Computed values

* C54 TiGe2 (space group Fddd): DFT-PBEsol formation energy per atom -0.52 eV per atom
* Ba4Zr3O10 (space group I4/mmm): r2SCAN+rVV10 formation energy per atom -3.58 eV per atom
* NaYRuH6 (space group F-43m): DFT (LDA) formation energy per atom -0.66 eV per atom
* anti-ThCr2Si2-type Er2BiO2 (space group I4/mmm): DFT-PBEsol formation energy per atom -2.60 eV per atom
* Sn4SiGe5 (space group Cm): SevenNet-0 (machine-learned potential) formation energy per atom 0.06 eV per atom
* Ga2FeAsS3 (space group Cm): DFT-r2SCAN (remark: not the ground state) formation energy per atom -0.52 eV per atom
* WTa2Ge2Si4 (space group C222): DFT-HSE06 (remark: doubtful: it includes the strain energy of another functional's geometry) formation energy per atom -0.33 eV per atom
* MgAs2O6 (space group C2/m): SevenNet-l3i5 (machine-learned potential) formation energy per atom -1.44 eV per atom
* V2CGe (space group R3m): DFT-r2SCAN formation energy per atom -0.53 eV per atom
* ZrNb3O6 (space group R-3): DFT-PBEsol formation energy per atom -2.71 eV per atom
* InTi2TaB (space group P4/mmm): PET-OMat-S (machine-learned potential) formation energy per atom -0.29 eV per atom
* SrBa2O3 (space group Cmcm): MACE-MPA-0 (machine-learned potential) formation energy per atom -2.63 eV per atom
* BeNaSb (space group P-6m2): DFT-r2SCAN formation energy per atom -0.27 eV per atom
* HfRuIrAl (space group F-43m): r2SCAN+rVV10 formation energy per atom -1.07 eV per atom
* Bi2Te3 (space group R3m): HSE06+D3(BJ) (remark: doubtful: it includes the strain energy of another functional's geometry) formation energy per atom -0.22 eV per atom; vs measured: Bi2Te3 (R-3m): formation enthalpy = -77.4 kJ/mol (298 K)
* VBaPO6 (space group P312): DFT-r2SCAN formation energy per atom -2.59 eV per atom
* In3Al2P4Sb (space group R3m): SCAN+rVV10 formation energy per atom -0.35 eV per atom
* Sr3Fe2PbO9 (space group P-3m1): r2SCAN+rVV10 formation energy per atom -2.17 eV per atom
* Mg2TaPt3 (space group P4/mmm): MACE-MPA-0 (machine-learned potential) formation energy per atom -0.80 eV per atom
* In2AlP2As (space group Cm): r2SCAN+D4 (remark: doubtful: it includes the strain energy of another functional's geometry) formation energy per atom -0.46 eV per atom
* Mn2Ca3O5 (space group Immm): DFT-HSE06 formation energy per atom -2.41 eV per atom
* Al2Ga3P3Sb2 (space group Imm2): r2SCAN+D3(BJ) formation energy per atom -0.41 eV per atom
* La2Mg (space group Cmcm): DFT-r2SCAN formation energy per atom -0.08 eV per atom
* Ca4AsSe2Cl (space group I4/mmm): DFT-PBEsol formation energy per atom -1.87 eV per atom